Computed values

NiBi2 [Cmcm] | r2SCAN+rVV10 | formation energy 0.07 eV/atom
CrRe3Co2B3 [Amm2], no spin | DFT-r2SCAN | shear modulus 151 GPa | Young's modulus 399 GPa
copper diselenite [C2/c] | DFT-r2SCAN | density 4.39 g/cm³ | energy above competing phases -17 meV/atom | cohesive energy 3.67 eV/atom
PbBiO2F [P4/nmm] | optB86b-vdW | density 8.95 g/cm³
Cs₄KGdS₄ [I4̄] | DFT-PBE | formation energy -1.32 eV/atom
GdCu₂I₄Br [I4/m] | DFT-r2SCAN | formation energy -0.94 eV/atom
RbReF₅ [C2/m] | DFT-r2SCAN | formation energy -2.56 eV/atom
Lu₆Co₆Ni₁₆Al [Fm3̄m], pair: Co Ni | a learned potential, in random cells that it relaxed and DFT didn't | ordering energy by a learned potential, in cells that it relaxed and DFT didn't 2 meV per atom
TlAgS [Pnma] | DFT-r2SCAN | density 7.84 g/cm³ | energy above competing phases 13 meV/atom | cohesive energy 2.92 eV/atom
RbGaH₂ [Cmcm] | DFT-HSE06 | calculated least direct gap 1.60 eV | density 3.19 g/cm³ | energy above competing phases -34 meV/atom
2H-TaTe2 [P63/mmc] | rev-vdW-DF2 | magnetic moment 0.00 μB/atom
La₄GdS₄Cl [C2/m] | DFT-r2SCAN | magnetic moment 0.00 μB/atom
PdHg [Pnma] | DFT-r2SCAN | formation energy -0.18 eV/atom [experiment: PdHg (P4/mmm): formation enthalpy = -11.3 kcal/mol, or -0.245 eV/atom]
Lu₂Hf₅O₁₃ [P1] | DFT-HSE06 | calculated least direct gap 6.13 eV | density 10.31 g/cm³ | energy above competing phases 8 meV/atom
V₃AsCl₃ [R3̄m] | r2SCAN+rVV10 | magnetic moment 0.00 μB/atom
K₄PbO₄ [P1̄] | DFT-r2SCAN | formation energy -1.41 eV/atom
CsLiMgSn [Pmn2₁] | DFT-HSE06 | calculated least direct gap 0.49 eV
RbLuCdF₆ [Imma] | DFT-r2SCAN | density 4.38 g/cm³ | energy above competing phases 107 meV/atom | cohesive energy 4.64 eV/atom
KAgS [P6₃/mmc], element: K | r2SCAN, harmonic | lowest optical phonon at Γ (negative if imaginary) by r2SCAN 53 cm⁻¹ | highest phonon at Γ without the LO shift by r2SCAN 204 cm⁻¹ | lowest phonon among the waves that double the cell (negative if imaginary) by r2SCAN 35 cm⁻¹ | most imaginary phonon (negative, or 0 if there is none) by r2SCAN 0 cm⁻¹ | top of the phonon spectrum by r2SCAN 287 cm⁻¹ | mean phonon frequency by r2SCAN 132 cm⁻¹
SnIF [Pnma] | r2SCAN+rVV10 | volume 27.0 Å³/atom
Ti₆IrCu [Pm3̄] | DFT-r2SCAN | formation energy -0.33 eV/atom
TmAu₂ [Imma] | DFT-PBE (remark: 4f moments left out) | magnetic moment 0.00 μB/atom
Li3AgGe [P63/mmc] | r2SCAN+rVV10 | states at Fermi level 0.213 per eV per atom
BiXeBr₃ [Cmc2₁] | DFT-r2SCAN | magnetic moment 0.00 μB/atom